Compound & Symmetry & Case & Functional & Result \\
\hline
VNb$_{2}$TaO$_{10}$ & Pm, no. 6 & -1% uniaxial strain along [100] & GGA-PBE & calculated smallest direct gap 1.744 eV \\
Al$_{3}$AsSb$_{2}$ & I-4m2, no. 119 & - & PET-OMat-S (machine-learned potential) & polycrystalline shear modulus in the Voigt-Reuss-Hill approximation 31.34 GPa; Young's modulus (Voigt–Reuss–Hill average) 78.71 GPa; elastic constant C$_{11}$ 101.2 GPa; elastic constant C$_{12}$ 21.14 GPa; elastic constant C$_{13}$ 39.05 GPa; elastic constant C$_{33}$ 82.22 GPa \\
Nb$_{2}$Se$_{2}$STe & - & nanosheet, on the lattice of Mo2Se2STe & GGA-PBEsol & average nearest-neighbor distance ⟨d$_{NN}$⟩ 2.527 Å; vertical height h between the lowest and highest atoms 3.827 Å; average nearest-neighbor distance at the 6-coordinate Nb site 2.593 Å \\
Pt$_{3}$CoGe$_{4}$ & Pm, no. 6 & +1.6% biaxial strain in the (010) plane & GGA-PBE & longest Pt–neighbour distance in the first coordination sphere 3.035 Å; out-of-plane strain ε$_{⊥}$ for the (010) orientation -2.006 % \\